First-principles data

r2SCAN+rVV10 run on monoclinic KSrHgI₅ (#15) finished: Hg–I nearest-neighbor distance = 2.80 Å, Sr–I nearest-neighbor distance = 3.15 Å, K–I nearest-neighbor distance = 3.47 Å
DFT (r2SCAN) run on Ba3PbTa2O9 (P-3m1) finished: in-plane (ab) hole effective mass = 0.66 m₀, mh* along c = 0.52 m₀
DFT (r2SCAN) run on monoclinic IrPd₃Ge₄ (#6) finished: real part of the dielectric function at 633 nm = 5.5, Im(ε) at 633 nm = 21
DFT (r2SCAN) run on hexagonal TmCuAl (#189) finished: mean Bader basin volume V_Bader of Tm = 16.0 Å³, mean Bader basin volume V_Bader of Cu = 23.1 Å³, mean Bader basin volume V_Bader of Al = 15.5 Å³